Calculated properties

- Zr4Se7S in R3m: DFT-PBEsol G_VRH 24.40 GPa, E_VRH 60.53 GPa, ZrS₂–ZrSe₂ mixing energy (Fd3̄m endmembers as reference) -0.103 meV atom⁻¹, Poisson's ratio ν_H in the Hill approximation 0.240, aggregate compressional wave velocity V_P 3.659 km/s, transverse sound velocity v_t of the polycrystalline aggregate 2.139 km/s
- GaAl4NAs4 in Cm: GFN1-xTB (tight binding) G_VRH 30.56 GPa, E_VRH 79.68 GPa, Poisson's ratio ν_H in the Hill approximation 0.304
- Ti4Zn2Al3Ga3 in Cm: PET-OMAD-S (machine-learned potential) G_VRH 72.45 GPa, E_VRH 177.6 GPa, highest phonon frequency at q = 0 for the cell used in the calculation 343.7 cm^-1, Ti₂ZnAl₃–Ti₂ZnGa₃ mixing energy (Cmmm endmembers as reference) -3.850 meV atom⁻¹, Poisson's ratio ν_H in the Hill approximation 0.226, aggregate compressional wave velocity V_P 6.035 km/s
- ordered Ba₀.₅Sr₀.₅ZnO₂ in Amm2: rigid-ion Morse (force field) G_VRH 38.78 GPa, E_VRH 101.9 GPa, highest phonon frequency at q = 0 for the cell used in the calculation 747.3 cm^-1, Poisson's ratio ν_H in the Hill approximation 0.313, aggregate compressional wave velocity V_P 4.910 km/s, transverse sound velocity v_t of the polycrystalline aggregate 2.561 km/s
- AgZn₂GaTe₄ in Pm: PET-MAD-S 1.6 (machine-learned potential) G_VRH 17.02 GPa, E_VRH 45.23 GPa, highest phonon frequency at q = 0 for the cell used in the calculation 216.3 cm^-1, Poisson's ratio ν_H in the Hill approximation 0.328, aggregate compressional wave velocity V_P 3.428 km/s, transverse sound velocity v_t of the polycrystalline aggregate 1.732 km/s
- PtAgO2 in P2/m: DFT-PBEsol G_VRH 35.99 GPa, E_VRH 99.63 GPa, Poisson's ratio ν_H in the Hill approximation 0.384, aggregate compressional wave velocity V_P 4.289 km/s, transverse sound velocity v_t of the polycrystalline aggregate 1.859 km/s, Debye temperature from elastic wave velocities 263.5 K
- InBiSe₂ in Cm: MACE-MPA-0 (machine-learned potential) G_VRH 12.24 GPa, E_VRH 32.33 GPa, Poisson's ratio ν_H in the Hill approximation 0.321, aggregate compressional wave velocity V_P 2.664 km/s, transverse sound velocity v_t of the polycrystalline aggregate 1.369 km/s, Debye temperature from elastic wave velocities 145.9 K
- PtAuCuIn in I-4m2: PET-OMat-S (machine-learned potential) G_VRH 30.29 GPa, E_VRH 84.83 GPa, single-crystal elastic constant C11 163.9 GPa, single-crystal elastic constant C12 132.8 GPa, single-crystal elastic constant C13 126.0 GPa, single-crystal elastic constant C33 176.0 GPa
- CrZn₄Ir₄ in Cm: SevenNet-0 (machine-learned potential) G_VRH 29.29 GPa, E_VRH 82.72 GPa, highest phonon frequency at q = 0 for the cell used in the calculation 221.5 cm^-1, Poisson's ratio ν_H in the Hill approximation 0.412, aggregate compressional wave velocity V_P 3.729 km/s, transverse sound velocity v_t of the polycrystalline aggregate 1.443 km/s
- Ta₂Mo in P4/nmm: EAM (force field) G_VRH 80.61 GPa, E_VRH 214.6 GPa, single-crystal elastic constant C11 286.9 GPa, single-crystal elastic constant C12 169.1 GPa, single-crystal elastic constant C13 169.8 GPa, single-crystal elastic constant C33 317.9 GPa
- Zn₆TeSe₅ in C2: Stillinger-Weber (force field) G_VRH 25.30 GPa, E_VRH 69.39 GPa, highest phonon frequency at q = 0 for the cell used in the calculation 292.8 cm^-1, ZnTe–ZnSe mixing energy (P6422 endmembers as reference) 13.65 meV atom⁻¹, Poisson's ratio ν_H in the Hill approximation 0.371, aggregate compressional wave velocity V_P 4.711 km/s
- Ag₂Si₄BiAs₅ in P1: PET-OMAD-S (machine-learned potential) G_VRH 24.64 GPa, E_VRH 65.10 GPa, highest phonon frequency at q = 0 for the cell used in the calculation 398.9 cm^-1, AgSi₂As₃–AgSi₂Bi₃ mixing energy (Cc endmembers as reference) 17.51 meV atom⁻¹, Poisson's ratio ν_H in the Hill approximation 0.321, aggregate compressional wave velocity V_P 4.156 km/s
- Sc3CAs in Cmcm: PET-OMat-S (machine-learned potential) G_VRH 58.39 GPa, E_VRH 146.0 GPa, Poisson's ratio ν_H in the Hill approximation 0.250, aggregate compressional wave velocity V_P 6.435 km/s, transverse sound velocity v_t of the polycrystalline aggregate 3.715 km/s, Debye temperature from elastic wave velocities 473.8 K
- Cu₃ScIn₂O₆ in C2/m: optPBE-vdW G_VRH 36.75 GPa, E_VRH 100.2 GPa, CuInO₂–CuScO₂ mixing energy (R3̄m endmembers as reference) 19.70 meV atom⁻¹, Poisson's ratio ν_H in the Hill approximation 0.364, aggregate compressional wave velocity V_P 5.559 km/s, transverse sound velocity v_t of the polycrystalline aggregate 2.574 km/s
- PtCu8 in I4/mmm: MEAM (force field) G_VRH 49.08 GPa, E_VRH 132.7 GPa, single-crystal elastic constant C11 233.2 GPa, single-crystal elastic constant C12 84.10 GPa, single-crystal elastic constant C13 131.8 GPa, single-crystal elastic constant C33 182.1 GPa
- Pd3Pt9Al4 in Amm2: EAM (force field) (remark: doubtful) G_VRH 60.02 GPa, E_VRH 166.0 GPa, highest phonon frequency at q = 0 for the cell used in the calculation 297.9 cm^-1, Pt₃Al–Pd₃Al mixing energy (P4/mbm endmembers as reference) 11.22 meV atom⁻¹, Poisson's ratio ν_H in the Hill approximation 0.383, aggregate compressional wave velocity V_P 4.566 km/s